NaGeBO₄ (I-4) / HSE06 / calculated E_gap 6.53 eV
Ca2Ni3O8 (C2/m) / r2SCAN+U / calculated Eg (direct) 1.44 eV
ScPd₅Al₂ intermetallic (I4/mmm) / r2SCAN / total magnetic moment per atom 0.00 μ_B/atom
ordered Ba₀.₇₅Sr₀.₂₅I₂ (Pm) / derived from diffusion Monte Carlo on cohesion (with LDA's fixed nodes) and from the RPA on formation and cohesion (on r2SCAN's orbitals) / RPA underestimation of the cohesive energy 0.24 eV atom⁻¹
SrCoN (P42/mmc), (101) surface / r2SCAN / surface formation energy 1.14 J/m2
Mn5Ga3 (Cmmm) / r2SCAN / maximum local magnetic moment 3.56 μB / spontaneous magnetization 0.00 T / magnitude of the spin polarization at the Fermi level 0.00 % / E(lowest non-FM order) − E(FM) -60 meV per magnetic atom
TeBr₂ (P1) / rev-vdW-DF2 / formation energy per atom -0.27 eV atom⁻¹
niobium iron phosphide (Nb₄FeP) (P4/nbm), double counting: fixed, bands: pbesol, kelvin: 600 / PBEsol+DMFT at 600 K with a fixed double counting, paramagnetic / band gap of the paramagnetic state from DMFT 0.0 eV / m*/m_DFT from DMFT 1.19 / linear specific-heat coefficient γ (DMFT, per f.u.) 10.9 mJ/(mol K²) / maximum persistent local moment μ_loc (one Cartesian component, paramagnetic DMFT) 0.27 μB / largest equal-time local moment along one axis in DMFT 1.82 μB
copper cadmium aluminum telluride (CuCdAlTe₃) (Cm) / r2SCAN / compression modulus 49 GPa
TiV2O4 (Imma), start: HSE06 / DFT (HSE06) / energy gap Eg of the HSE06 starting point for one-shot GW 1.99 eV
RaSrNBr (R-3m), (0001) surface plane / r2SCAN+rVV10 / surface formation energy 0.60 J/m2
Ti₃GeC (Cmcm) / r2SCAN / formation energy per atom -0.86 eV atom⁻¹
rubidium calcium chloride (Rb₂CaCl₄) (I4/mmm), (001) surface plane / r2SCAN+rVV10 / ionisation energy 6.76 eV
magnesium titanium nitride (Mg₄TiN₄) (P-1) / r2SCAN / modulus of elasticity in shear 76 GPa / tensile modulus 190 GPa
Hf₄C₃N (R-3m) / r2SCAN / atomic volume 12.3 Å3/atom
tantalum arsenide (TaAs) (I4₁md) / r2SCAN / calculated E_gap 0.00 eV
hexagonal Y₂O₂S, (01-11) surface plane / r2SCAN / ionisation energy 5.40 eV
lead zirconium oxide (PbZrO₄) (P2₁2₁2) / r2SCANh / calculated Eg (direct) 2.79 eV / crystallographic density Dx 7.88 g cm⁻³ / formation energy with respect to competing phases 35 meV/atom
calcium manganese oxide (Ca₄MnO₅) (C2/m) / HSE06 / maximum local magnetic moment 4.36 μB / spontaneous magnetization 0.00 T / E(lowest non-FM order) − E(FM) -5 meV per magnetic atom
Sr2InOsO6 (P21/c) / HSE06 / formation energy per atom -2.03 eV atom⁻¹
Ti5In2Sb (Fmmm) / r2SCAN+rVV10 / atomic volume 18.8 Å3/atom
beta-Li₃PO₄ / diffusion Monte Carlo on cohesion (with LDA's fixed nodes, against r2SCAN) / DMC correction to E_coh 0.05 eV atom⁻¹
molybdenum gallium carbide (Mo₂Ga₂C) (P6₃/mmc) / r2SCAN / modulus of elasticity in shear 94 GPa / tensile modulus 237 GPa
BaCuSF (P4/nmm) / r2SCAN, at 300 K with vibrations / mean atomic volume at T = 300 K (r²SCAN, lattice vibrations included) 19.42 Å3/atom
zirconium tantalum carbide (Zr₃Ta₂C₅) (R-3m) / r2SCAN / compression modulus 273 GPa
α2-Ti₃Al, (10-10) surface plane / r2SCAN / WF 3.48 eV
YCoNi (Imma), (121) surface / r2SCAN / surface formation energy 1.60 J/m2
magnesium aluminum hydride (MgAlH₅) (C222₁), (001) surface plane / r2SCAN / surface formation energy 0.53 J/m2
Sr2GaSbS5 (Pnma), (011) surface / r2SCAN+rVV10 / surface formation energy 0.38 J/m2
Sr6Y2Al4O15 (P2/c), gap: G0W0 / the Bethe-Salpeter equation (on r2SCAN's bands, from G0W0's gap) / calculated first bright exciton energy (based on the G0W0 gap) 6.18 eV
rock-salt BaTe (Fm-3m) / r2SCAN+rVV10 / crystallographic density Dx 5.10 g cm⁻³ / atomisation energy per atom 4.48 eV atom⁻¹; vs measured: density 5.13 g/cm³ (298 K), cohesive energy 707 kJ/mol (heats of formation)
lithium chromium oxide (Li₃CrO₄) (Pmn2₁) / r2SCAN+U / compression modulus 70 GPa